compound  symmetry  functional  result
Fe1 Mg14 Ni1 O16  P4/mmm, No. 123  r²SCAN+U  electron mass (along c) 49 m_e
C18H14N4O6Zn  P-1  r²SCAN + spin-orbit coupling  valence spin splitting 0.00 meV; valence spin splitting coefficient α 0.00 eV Å; conduction spin splitting 0.00 meV; conduction spin splitting coefficient α 0.00 eV Å
Ba1 Zn2  Imma, No. 74  r²SCAN  quadrupole coupling size (Zn) 7.02 MHz; highest NQR line (Zn) 1.97 MHz
CaFeCmHfO6  F-43m, No. 216  r²SCAN+U  distance to the next valence band of its spin 0.00 eV